First-principles data

Within r²SCAN ΔSCF, a complex of substitutional Sn on the In site and a P vacancy in InP (indium phosphide) (charge +2, atom: P with 3 In at 2.57 to 2.59 Å and 1 Sn at 2.61 Å, 2.6 Å from the defect) (remark: such values missed their lab check, which had only other elements; one k-point can split like atoms by about 0.3 eV) is found to have a core-level P 2p binding-energy shift (relative to the perfect crystal) of 0.48 eV, an initial-state part of the P 2p shift (relative to the perfect crystal) of 0.55 eV and a final-state (screening) part of the P 2p shift (relative to the perfect crystal) of -0.07 eV.
Within PBEsol ΔSCF on r²SCAN geometries, O on P's site next to interstitial H in zinc-blende GaP (space group F-43m) (charge 0, atom: P with 4 Ga at 2.33 to 2.35 Å, 3.1 Å from the defect) (remark: such values missed their lab check, which had only other elements; one k-point can split like atoms by about 0.3 eV) is found to have a core-level P 2p binding-energy shift (relative to the perfect crystal) of -0.12 eV.